DFT-r2SCAN predicts that an O atom (bonded to 3 Ga; 1.76 Å from the defect) at interstitial H (charge -1; as a hydroxyl; nearest metals Ga at 2.5 Å, In at 2.6 Å, Ga at 2.7 Å, In at 2.7 Å and In at 3.5 Å) in amorphous In-Ga-O with In:Ga = 1:2 (remark: not checked against measurements; a learned potential made the glass; metals trap two of the electrons, and in HSE06 such forms are almost never as stable as charge +1; includes a lasting rearrangement of the glass; without the cell's charged background, about 0.2 eV higher per unit of positive charge; with the core hole its sign may differ) has an initial-state chemical shift of the O 1s binding energy from its mean in the defect-free film of -0.17 eV and an O 1s BE shift (initial state only, same atom, defective minus pristine) of -0.02 eV.
HSE06 on r²SCAN+rVV10 geometries gives B-doped wurtzite GaN with B on 16.7% of cation sites (ε = +2% (biaxial), (0001) film, Ga₄₀B₈N₄₈ SQS supercell, collective wurtzite-to-wurtzite inversion via the layered-hexagonal geometry) a calculated band gap (at the transition state) of 2.73 eV.
HSE06-D3(BJ)//r²SCAN+rVV10 predicts that the reaction O-H* + Hf(MeCp)2Me(OMe) → O-Hf(MeCp)2(OMe)* + CH4 (first ligand exchange) on low-cristobalite SiO₂(101) with 4.9 single silanol groups per square nanometre (1.63 nm² surface cell) (remark: r2SCAN+rVV10 missed its lab check on barriers; a higher saddle may lie on the way) has a ΔE‡ (from the adsorbed state) of 1.10 eV, an energy of the transition state above the separated reactants of -0.19 eV, a backward barrier from the adsorbed products of 2.48 eV and an overall energy barrier including desorption (largest rise from any state to a later one) of 1.10 eV.
rev-vdW-DF2 gives cyclo[C(C(C)(CH₃))CCC(CH)CHCH]* on Ru(0001) a nearest-neighbour C_ads–Ru_surf distance of 1.93 angstrom and a largest C-C bond length inside the adsorbate of 1.50 angstrom.